DFT results

With DFT (PBEsol), we obtain for Pt2PdAu3 [P-3m1, no. 164] an elastic Debye temperature of 214.0 K.

Calculations on LaYHgZn [F-43m, no. 216] with HSE06 hybrid DFT yield a lowest optical phonon at the zone centre (negative if imaginary) of 65.20 cm⁻¹.

Calculations on Na3HgF6 [R3, no. 146] with WC (remark: doubtful: the average over energy may be far from the value at the Fermi level itself, and can even change the other way) yield a density of states within about 0.2 eV of the Fermi level of 1.022 states/eV per atom.

Calculations on RbZnSb [P-6m2] with DFT (PBEsol) yield a volume of 32.5 Å³ per atom.